DFT results

Crystal & Space group & Case & Method & Remark & Result & lab value \\
\hline
(110) LaY4As5 surface & C2/m & 7.8 Å thin film & rMS-RPBEl & - & VBM depth below vacuum 3.82 eV & - \\
chalcopyrite cadmium germanium arsenide & I-42d & point defect Cu_Ge, 1 of 8 replaced & HSE06 hybrid DFT & doubtful: it includes the strain energy of another functional's geometry & substitution energy E_sub 2.17 eV & - \\
MgY2Sc & P4mm & (110) surface, 7.4 Å film & HSE06 hybrid DFT & - & density of states N(E) averaged over approximately E_F ± 0.2 eV 1.339 states/eV per atom & - \\
Zr2TiS3Se3 & R3 & - & HSE06+D3 & - & median optical transition energy 3.931 eV & - \\
YNi4Sb2 & P42/mnm & - & HISS+SOC & - & density of states N(E) averaged over approximately E_F ± 0.4 eV 0.456 states/eV per atom & - \\
Hf10PtSb5 & C2 & neutral point defect V_Hf (6-fold site), 32-atom host supercell & r2SCAN+SOC & - & density of states N(E) averaged over approximately E_F ± 0.4 eV 0.650 states/eV per atom & - \\
WGe2 & I4/mmm & (101) surface, 12.3 Å film & HSEsol & - & density of states N(E) averaged over approximately E_F ± 0.2 eV 0.323 states/eV per atom & - \\
TiHfTaSe6 & P3m1 & neutral point defect V_Se (site 4 of 6), 36-atom host supercell & rev-vdW-DF2 & - & density of states N(E) averaged over approximately E_F ± 0.4 eV 0.322 states/eV per atom & - \\
La3Pd2NiSn3 & P-62m & (10-10) surface, 19.7 Å film & r2SCAN meta-GGA & - & calculated E_g 0.00 eV & - \\
Mg2Zn2STe3 & Pm & neutral Mg vacancy (next to 4 Te), 32-atom cell & r2SCAN+D3(BJ)-ATM & doubtful: the moment doesn't fit the electron count, so bands are partly filled on this k-mesh & total spin magnetic moment of the cell 1.776 μ_B; largest atomic spin magnetic moment 0.228 μ_B & - \\
(110) TaAu surface & P4/mmm & 12.2 Å thin film & r2SCAN+D3(BJ) & - & density of states N(E) averaged over approximately E_F ± 0.2 eV 0.764 states/eV per atom & - \\
(110) anatase titanium dioxide surface & - & 6.7 Å thin film & WC & - & electron affinity 4.34 eV & TiO2 (anatase, I41/amd): electron affinity = 4.1 eV (conduction band minimum relative to vacuum) \\
RuPd3Si4 & Pm & - & revTPSS & doubtful: it includes the strain energy of another functional's geometry & E_f -0.64 eV atom⁻¹ & - \\
Ca2MgO3 & P-3m1 & (11-20) surface, 4.9 Å film & rev-vdW-DF2 & - & electron affinity 2.43 eV & - \\
WRuO4 & Cmmm & neutral point defect V_O (next to 2 Ru and 1 W), 24-atom host supercell & r2SCAN meta-GGA & - & mean radial displacement of the defect's first coordination shell (positive outward) -0.037 Å; maximum atomic displacement in the host lattice 0.103 Å & - \\
gallium monoxide & Immm & point defect Cd_Ga, 1 of 18 replaced & HSE06 hybrid DFT & - & calculated largest spacing between adjacent energy levels near the Fermi level 2.614 eV; calculated occupied-unoccupied gap 0.000 eV & - \\